Calculated properties

According to DFT (LDA), Cu<sub>2</sub>HgSiSe<sub>2</sub>Te<sub>2</sub>(110) (Fmm2, #42) (film 14.8 angstroms in thickness) has an electronic density of states near the Fermi level (within about 0.2 eV) of 0.564 states/eV per atom.
According to N12, Y<sub>3</sub>RhGa<sub>3</sub>Sn<sub>2</sub>(10-10) (P-62m, #189) (film 12.4 angstroms in thickness) has an electronic density of states near the Fermi level (within about 0.2 eV) of 0.483 states/eV per atom.